{"compound": "ZrO2, polar orthorhombic phase (Pca21)", "system": "(011) film at -1% biaxial strain", "method": "HSE06 on r²SCAN+rVV10 geometries", "remark": "not checked against measurements", "computed band gap [eV]": 5.55}
{"compound": "indium gallium zinc oxide", "space_group": "R3m, rhombohedral", "system": "substitutional Na impurity at the Ga site, ordered model, charge -2, no free-carrier scattering, 1e20 defects/cm³", "method": "r²SCAN + T-matrix and Boltzmann transport", "remark": "this method missed its lab check on dopants that give free carriers; the real, disordered material conducts heat much less well", "mean phonon-defect scattering rate from the mass change alone (0.5 THz) [ns⁻¹]": 0.0025, "mean phonon-defect scattering rate from the mass change alone (1 THz) [ns⁻¹]": 0.038, "mean phonon-defect scattering rate from the mass change alone (1.5 THz) [ns⁻¹]": 0.19, "mean phonon-defect scattering rate from the mass change alone (2 THz) [ns⁻¹]": 0.54, "mean phonon-defect scattering rate from the mass change alone (3 THz) [ns⁻¹]": 0.95, "mean phonon-defect scattering rate from the mass change alone (4 THz) [ns⁻¹]": 3.1}
{"compound": "a-TiO2", "system": "one H2 molecule, at one cell's bottleneck, in a ring of 5 Ti and 5 O atoms, centred 1.83 Å from the nearest atom of the undisturbed glass, closest contact H to O 1.97 Å, at the transition state", "method": "r²SCAN+rVV10", "remark": "a learned potential made the glass; for the intact gas, which may also react with the glass", "Bader charge of the molecule [e]": -0.03, "bond length in the molecule [Å]": 0.737, "largest displacement of an atom of the glass [Å]": 0.37, "strain energy of the glass [eV]": 0.49}
{"compound": "RuCp2 adsorbed on bare monoclinic HfO2(-111)", "system": "coverage 0.76 per nm², intact", "method": "r²SCAN+rVV10", "shortest bond from adsorbate C to surface Hf [Å]": 3.06, "largest change in Ru-C bond length on adsorption [Å]": -0.011, "largest change in C-C bond length on adsorption [Å]": 0.010}
{"compound": "Ge in place of one Si atom 2.5 Å below the Si-terminated tetragonal WSi2(112) surface", "method": "rev-vdW-DF2", "remark": "this method missed its lab check on pure metals", "substitution energy (Ge taken from solid Ge, Si returned to solid Si) [eV]": 0.77, "segregation energy (from the like site 4.4 Å deep, negative if this site is favored) [eV]": 0.12}
{"compound": "C2H6/Ru(10-15)", "method": "detailed balance with unit sticking on optB88-vdW//rev-vdW-DF2", "remark": "the same calculation in rev-vdW-DF2 missed its lab check on binding energies", "log10 of the desorption rate constant in s⁻¹ (200 °C)": 9.7, "log10 of the desorption rate constant in s⁻¹ (300 °C)": 10.5, "log10 of the desorption rate constant in s⁻¹ (400 °C)": 11.0}
{"compound": "t-ZrO2 (space group P42/nmc) co-doped with 6.25% La and 3.12% Ge on cation sites plus 1.56% compensating V_O per O site", "system": "stress-free, one quasi-random Zr29La2GeO63 cell", "method": "r²SCAN+rVV10", "mean Bader charge of La [e]": 2.16, "mean Bader charge of Zr [e]": 2.69, "mean Bader charge of Ge [e]": 2.48, "mean Bader charge of O [e]": -1.35}
{"compound": "beta-silicon nitride", "system": "Si-on-N antisite, charge 0, spin 1/2, on the N site with 3 Si at a mean 1.73 Å, about C3h symmetry, nucleus: Si with 3 Si at 2.12 Å, part of the defect and with the most spin", "method": "DD-PBE0 on HSE06 geometries", "remark": "this charge is never the stable one; the isotropic part lacks core polarization", "isotropic ²⁹Si hyperfine coupling a [MHz]": -77.5, "axial ²⁹Si hyperfine coupling b (A∥ = a + 2b) [MHz]": -80.3}
{"compound": "β-gallium oxide", "space_group": "C2/m, monoclinic", "system": "oxygen vacancies, threefold (two octahedral Ga neighbors) O site, neutral, 1e20 defects/cm³, averaged over directions", "method": "PBEsol (partly with r²SCAN force constants) + T-matrix and Boltzmann transport", "remark": "the same calculation in r2SCAN missed its lab check; probably a little high, from the phonon mesh; a lower structure may have been missed; this charge state may not be the stable one", "reduction of the lattice thermal conductivity at 300 K [%]": 21, "added thermal resistivity at 300 K [m K/kW]": 15}
{"compound": "amorphous In-Ga-Zn oxide (In:Ga:Zn = 1:3:2)", "system": "Ga atom (bonded to 4 O at 1.82 to 1.92 Å), defect-free, quenched sample 7", "method": "HSE06 on r²SCAN geometries", "remark": "such values missed their lab check; a learned potential made the glass", "quadrupole coupling C_Q of ⁷¹Ga [MHz]": 21.4}
{"compound": "near-interface hydrogen interstitial in HfO2/SiO2/strained Si0.5Ge0.5(001) (lattice-matched in plane to Si)", "system": "0.3 Å into the Si0.5Ge0.5 from interface 1, the upper (001) face of Si0.5Ge0.5 against SiO2, bonded to 1 Ge + 1 Si at charge +1, bonded to 1 Si at charge -1", "method": "HSE06 hybrid DFT", "remark": "one site in one model", "net spin moment (charge state -1) [μB]": 0.00, "length of the H atom's shortest bond, to Si (charge state -1) [Å]": 1.49, "intrinsic atomic orbital (IAO) charge of the H atom (charge state -1) [e]": -0.19}
{"compound": "amorphous multicomponent oxide with In, Ga and Zn cations in a mole ratio of 3:1:2", "system": "In atom (bonded to 6 O; 3.45 Å from the defect) at an O vacancy (charge +2; the missing O was bonded to 1 In, 1 Ga and 2 Zn; nearest metals Zn at 2.3 Å, In at 2.7 Å, Zn at 2.7 Å, Ga at 2.9 Å and Ga at 3.3 Å)", "method": "r2SCAN meta-GGA", "remark": "such values missed their lab check, which had only other elements; a learned potential made the glass", "quadrupole coupling C_Q of ¹¹⁵In [MHz]": -222, "field-gradient asymmetry η": 0.87}
{"compound": "pristine α-Al2O3(0001)", "system": "ordered monolayer of the alcohol C12H26O (R-OH → RO* + H*, R = dodecyl, H* on a surface anion)", "method": "rev-vdW-DF2", "remark": "not checked against measurements; a small difference, which magnifies errors", "reaction energy per added molecule (on going from 2.56 to 3.41 per nm², negative if favourable) [eV]": -2.7, "reaction energy per added molecule (on going from 3.41 to 5.11 per nm², negative if favourable) [eV]": -2.3}
{"compound": "monoclinic (P21/c) Hf0.5Zr0.5O2 with La on 6.25% of the cation sites, Al on 6.25% of the cation sites and compensating vacancies on 3.12% of the O sites", "system": "stress-free, one quasi-random Hf14Zr14La2Al2O62 cell", "method": "DFT (PBEsol)", "remark": "not checked against measurements", "mean optical permittivity": 4.99}
{"compound": "clean W(110)", "system": "surface W atom (bonded to H and 10 W, and to N of the adsorbate; 0.1 Å above the adsorbate-free surface's top heavy atom) beside the adsorbed product of the step aniline → NHPh* + H* (aniline dissociates at a bond to H), coverage 0.88 per nm²", "method": "PBEsol ΔSCF on r²SCAN+rVV10 geometries", "remark": "its lab check passed, but had no case like this; the product may have lower forms", "core-level W 4f7/2 binding energy (from the Fermi level, calibrated to one measured line) [eV]": 31.41, "core-level W 4f7/2 binding-energy shift (relative to the substrate's own line) [eV]": 0.02}
{"compound": "an O vacancy in amorphous In-Ga-Zn oxide (In:Ga:Zn = 3:2:1)", "system": "mean over 4 sites with 2 In + 1 Ga + 1 Zn around the O site, Fermi level at the conduction band minimum, against ½O2", "method": "HSE06 hybrid DFT", "remark": "a learned potential made the glass; not checked against measurements; some of its traps are shallow in r2SCAN, and may ionise in a larger cell", "formation energy (charge 0) [eV]": 3.92}